Simulation summary

With PBE, we obtain for Co1 Hf1 Ta1 (Fddd) a bulk elastic modulus of 178 GPa. With HSE06, we obtain for Ac1 P1 Se3 Th1 (P2₁/m) a calculated electronic band gap of 0.30 eV. Calculations on Bi4 Cd1 Se7 (P3̄m1) with optB86b-vdW yield a formation energy from the elements of -0.41 eV atom⁻¹. Calculations on Ba1 F4 Pd1 (I4/mcm) with r2SCAN+rVV10 yield a formation energy from the elements of -2.84 eV atom⁻¹. With r2SCAN+rVV10, we obtain for Br4 Cr1 In2 (Cmce) a largest local moment of 3.56 Bohr magnetons, a magnetization of 0.21 T and an energetic preference for ferromagnetism over the lowest-lying alternative ordering of 1 meV per magnetic atom. With r2SCAN, we obtain for Ba1 O6 Pa2 (I4/mmm) a magnetic moment of 0.00 μB/atom. Calculations on Cs1 Fe1 Mg1 S3 (Cmcm) with r2SCAN+rVV10 yield a largest local moment of 3.46 Bohr magnetons, a magnetization of 0.00 T and an energetic preference for ferromagnetism over the lowest-lying alternative ordering of -222 meV per magnetic atom. With r2SCAN, we obtain for Ga2 O12 Te2 Zn3 (C2) an atomic volume of 11.8 Å³/atom.